Calculated properties

r2SCAN with independent particles and HSE06's gap, at long wavelengths run on NaAgCdSe2 in P3m1, gap: HSE06, wavelength: 589, thickness: 500 finished: n(0) (IPA) = 2.57, static birefringence Δn (IPA) = 0.072